Computed values

scalar-relativistic r2SCAN predicts that the Sb–Cs pair (neutral atoms, isolated) (most stable electronic state found within the spin-unrestricted approach) has a net number of unpaired spins (3 Å apart) of 2.
r2SCAN+rVV10 gives zb-Al0.83Sc0.17N:Y with Y on 12.5% of cation sites (σ = 0, single SQS configuration, Al34Sc8Y6N48) a volume per cation site of 23.65 Å³.
DFT-r2SCAN gives a Ga atom (bonded to 5 O at 1.84 to 2.16 Å) in InGaZnO4 in the amorphous state (quenched structure 6, no defects) (remark: such values missed their lab check; a learned potential made the glass) a quadrupole coupling C_Q of ⁷¹Ga of -23.1 MHz and a field-gradient asymmetry η of 0.43.
HSE06-D3(BJ)//r2SCAN+rVV10 gives the etch step (*O)SiF3 + FNO(g) → *ONO + SiF4(g) (FNO breaking the last Si-O back bond; once the site has reacted with 2 HF) on amorphous SiO2 with a surface OH density of 4.1 nm⁻² (Si site with initial Si-F bond lengths of 1.56, 1.57 and 1.57 Å and Si-O of 1.60 Å, cleavage of the 1.60 Å bond, 1.45 nm² surface cell) (remark: r2SCAN+rVV10 missed its lab check on barriers; a lower path may exist; one patch of a glass that a learned potential made; one site of one small amorphous model; the surface is metastable, as it has a lower form) an activation barrier (from the adsorbed state) of 0.43 eV, a transition-state energy (relative to the separated reactants) of 0.10 eV, a reverse barrier (from an intermediate) of 0.32 eV and an overall barrier (largest rise from any state to a later one, desorption included) of 0.43 eV.